First-principles data

Fm-3m CdO(100) on Cmc21 Bi2SiO5(100) was studied in r2SCAN+rVV10, where its work of separation equals 1.36 J/m², its shortest distance across equals 2.15 Å and its interface dipole equals -0.333 eV.
Cmm2 V2MoO8(010) on Pnma MoO3(100) was studied in r2SCAN+rVV10, where its work of separation equals 0.495 J/m², its shortest distance across equals 2.27 Å and its interface dipole equals 0.408 eV.
Within r2SCAN+rVV10, hexagonal vanadium diboride (10-11) on an orthorhombic Bi2GeO5(110) substrate (remark: this method failed a lab check: work of separation) is found to have a work of separation of 0.839 J/m².
Within r2SCAN+rVV10, cubic magnesium oxide (100) on a cubic strontium zirconate (110) substrate, coincidence cell 2 is found to have a work of separation of 0.785 J/m², a shortest distance across of 2.01 Å and an interface dipole of -0.151 eV.